Compound  Space group  Case  Theory  Remark  Formation energy [eV per atom]  experimental value
Ge2SnN4  Pm  -  optB88-vdW  doubtful: it includes the strain energy of another functional's geometry  0.04  -
Bi4PO4Cl  C2/m  -  PBEsol  -  -0.97  -
CsKO  F-43m  -  r²SCAN  doubtful: it includes the strain energy of another functional's geometry  -1.06  -
Ni3Sn4  C2/m  -  PBE  -  -0.23  formation enthalpy = -168 kJ/mol (298 K)
Ti12Al3InN4  Im-3m  -  optB88-vdW  doubtful: it includes the strain energy of another functional's geometry  -1.04  -
Cd2Sn4S3Se3  P2/m  -  PBEsol  -  -0.45  -
Sr4Zr2SnPbO12  P4/m  -  SCAN  doubtful: it includes the strain energy of another functional's geometry  -2.94  -
In2SbCl  P-6m2  nanosheet, 1 monolayer  rev-vdW-DF2  -  -0.21  -
NaTl-type LiZn  Fd-3m  -  PBE  -  -0.21  -
SnGeSi4  P3m1  -  LDA  doubtful: it includes the strain energy of another functional's geometry  0.09  -
Sr6SiGeO2  Imm2  -  LDA  doubtful: it includes the strain energy of another functional's geometry  -1.57  -
Au2SiPSb  Amm2  -  PET-OMAD-S (machine-learned potential)  -  0.21  -
Sr2HfZrO6  P4/mbm  -  MACE-MPA-0+D3(BJ) (machine-learned potential)  -  -3.56  -
MgZnSnGeO6  R3  -  RPBE  -  -1.66  -
Ti3CN2  P-3m1  -  PBE  doubtful: it includes the strain energy of another functional's geometry  -1.52  -
Th5Bi3  P63/mcm  -  r²SCAN+SOC  doubtful: it includes the strain energy of another functional's geometry  -0.50  -